Computed values

When Al on the Co site at the Σ11 (113)[1-10] symmetric tilt grain boundary in fluorite CoSi2 (A = 0.94 nm² per solute) is calculated with PBEsol (remark: not checked against measurements), the impurity segregation energy at the most favourable site with respect to a substitutional lattice site in bulk CoSi2 (negative = exothermic) is -0.92 eV.
We ran r²SCAN on substitution of Si by B at the coincidence interface formed by the Si-terminated (111) surface of CoSi2 and the N-terminated (0001) surface of WC-type TaN (Si-site substitutional solute 2.7 Å off the interface plane, 1 solute per 0.86 nm², 7:12 surface-cell ratio, 10.9° in-plane rotation, TaN under -2.2% and -2.2% strain) (remark: not checked against measurements; an idealized interface, with no sites tried inside the TaN; a lower structure may exist; the clean interface may be only metastable) and found that its segregation energy relative to a substitutional site in bulk CoSi2 (negative = favorable segregation) is -0.79 eV.